{"compound": "hexagonal NbTiZr2N4", "space_group": "P-6m2, hexagonal", "method": "PET-MAD-S 1.6 (machine-learned potential)", "K_0 [GPa]": 240}
{"compound": "trigonal Mo2SSe3", "space_group": "P3m1, trigonal", "system": "neutral S monovacancy (V(S)), 24-atom host supercell", "method": "r²SCAN+D3(BJ)", "avg. 1NN radial relaxation around the defect (+ outward, − inward) [Å]": -0.018, "largest displacement magnitude among host-lattice atoms [Å]": 0.052}
{"compound": "monoclinic Hf3BSe3", "space_group": "P2_1/m, monoclinic", "method": "SevenNet-l3i5 (machine-learned potential)", "remark": "without LO-TO splitting", "highest-frequency Γ mode without LO–TO splitting [cm-1]": 533}
{"compound": "half-Heusler MgLiN", "method": "DFT-LDA", "enthalpy of formation [eV atom⁻¹]": -0.92}
{"compound": "tetragonal Sn12ScLa3", "space_group": "P4/mmm, tetragonal", "system": "neutral Sn monovacancy (V(Sn)) (site 3 of 5), 32-atom host supercell", "method": "r²SCAN", "avg. 1NN radial relaxation around the defect (+ outward, − inward) [Å]": -0.040, "largest displacement magnitude among host-lattice atoms [Å]": 0.188}
{"compound": "tetragonal RuCr8(1 1 0)", "space_group": "I4/mmm, tetragonal", "system": "12.1 Å slab", "method": "GGA-PBEsol", "mean nearest-neighbour distance [Å]": 2.402, "slab thickness between the outermost nuclei [Å]": 10.14, "closest atom–atom distance [Å]": 2.313}
{"compound": "monoclinic BiInAu", "space_group": "C2/m, monoclinic", "system": "Sn at the Bi position (Sn(Bi)), substitution level 1/8", "method": "HSE", "remark": "doubtful: it includes the strain energy of another functional's geometry", "ΔE_sub [eV]": 0.09}
{"compound": "Sc2NO", "space_group": "R-3m", "system": "neutral Sc vacancy, 28-atom cell", "method": "HSE", "density of states N(E) averaged over approximately E_F ± 0.4 eV [states/eV per atom]": 0.191}
{"compound": "monoclinic Hg5BeTe6(0 1 0)", "space_group": "Cm, monoclinic", "system": "13.5 Å slab", "method": "HSE", "theoretical electronic band gap [eV]": 1.23}
{"compound": "monoclinic In2Ba6O", "space_group": "P2_1/c, monoclinic", "system": "neutral Ba monovacancy (V(Ba)) (site 2 of 3), 36-atom host supercell", "method": "r²SCAN", "largest displacement magnitude among host-lattice atoms [Å]": 1.191}
{"compound": "Sr4Mg3Ag", "system": "(110) film, about 11 Å thick (on the ordered crystal's own axes), with Ba for the outermost Sr", "method": "HSE", "density of states N(E) averaged over approximately E_F ± 0.2 eV [states/eV per atom]": 0.863}
{"compound": "orthorhombic SnGe6Se3S2Te2", "space_group": "Imm2, orthorhombic", "method": "PET-OMat-S (machine-learned potential)", "remark": "doubtful: the cell and its end members may not have kept one structure", "energy relative to the composition-weighted average of SnGe6Se5Te2 and SnGe6S5Te2 in their Imm2 forms [meV per atom]": 2.485}
{"compound": "Zr2AuAg", "space_group": "P4mm", "system": "neutral Zr-on-Au antisite, 32-atom cell, from the pure elements", "method": "r²SCAN", "formation energy E_f [eV]": 2.43}
{"compound": "monoclinic W2SeTe3", "space_group": "P2/m, monoclinic", "system": "2D form, 2-layer slab", "method": "r²SCAN+rVV10", "cleavage energy E_cl [J/m^2]": 0.40}
{"compound": "tetragonal Cu2AuPd5", "space_group": "I4/mmm, tetragonal", "system": "Ag at the Cu position (Ag(Cu)), substitution level 1/8", "method": "r²SCAN", "ΔE_sub [eV]": 0.15}
{"compound": "orthorhombic Ni2KSb2P2(1 0 0)", "space_group": "Immm, orthorhombic", "system": "9.4 Å slab", "method": "DFT-LDA", "electron work function [eV]": 4.07}
{"compound": "La3Ru", "space_group": "Pnma", "method": "TASK", "density of states N(E) averaged over approximately E_F ± 0.4 eV [states/eV per atom]": 0.923}
{"compound": "Mo2Al", "space_group": "P-3m1", "system": "(10-11) surface, 11.0 Å film", "method": "r²SCAN", "electron work function [eV]": 3.89}
{"compound": "cubic MoTa3", "space_group": "Fm-3m, cubic", "method": "GGA-PBEsol", "density of states N(E) averaged over approximately E_F ± 0.2 eV [states/eV per atom]": 1.045, "avg. Fermi velocity v_F [10⁵ m/s]": 6.214}
{"compound": "tetragonal AuVHf2C", "space_group": "P4/mmm, tetragonal", "system": "neutral Au on the vanadium site (Au(V)), 30-atom host supercell", "method": "PBEsol+DMFT", "largest local d moment surviving at long times in the paramagnet [Bohr magnetons]": 1.087, "max. d-shell μ_inst [Bohr magnetons]": 2.037}
{"compound": "Au3Sb2", "space_group": "P-3m1", "method": "SCAN+rVV10", "remark": "doubtful: it includes the strain energy of another functional's geometry", "enthalpy of formation [eV atom⁻¹]": -0.05}
{"compound": "hexagonal AgPd", "space_group": "P-6m2, hexagonal", "method": "r²SCAN", "a [Å]": 2.820, "cell parameter along the c axis [Å]": 4.644, "D_calc [g cm⁻³]": 11.13, "mean nearest-neighbour distance [Å]": 2.820, "closest atom–atom distance [Å]": 2.820}
{"compound": "CsCuF3", "space_group": "P4/mbm", "system": "(100) surface, 6.4 Å film", "method": "r²SCAN", "remark": "doubtful", "largest atomic spin magnetic moment [Bohr magnetons]": 0.763}
{"compound": "monoclinic Nb3B4", "space_group": "C2/m, monoclinic", "system": "Cl at the B position (Cl(B)) (9-fold site), substitution level 1/20", "method": "PET-MAD-S 1.6 (machine-learned potential)", "ΔE_sub [eV]": 4.64}